Computed values

a self-standing TiO<sub>2</sub>(010) film of 5 cationic layers derived from the bulk brookite structure (hkl relative to a 9.2 Å × 5.4 Å × 5.1 Å cell, unpassivated) was studied in LDA on r²SCAN+rVV10 geometries (remark: not checked against measurements; these methods wrongly put other TiO2 phases below rutile), where its relative energy E<sub>rel</sub> (bulk P42/mnm rutile = 0) equals 317.5 meV per cation and its energy of the bulk counterpart above bulk rutile (P42/mnm) equals -31.7 meV per cation.